Simulation summary

Cd5 Hg1 S3 Se1 Te2 (Pm, monoclinic); PBE+rVV10L (remark: doubtful: it includes the strain energy of another functional's geometry); energy of mixing from Cd5HgS3Te3 and Cd5HgS3Se3 in the Pm structure 2.311 meV/atom